crystal; case; theory; computed direct band gap [eV]; expt.
1T-SnSe2; (10-10)-plane biaxial strain: -0.75%; LDA (VWN); 1.056; unstrained SnSe2 (CdI2 type (C6), P-3m1): smallest direct gap = 1.62 eV (direct transition, optical absorption)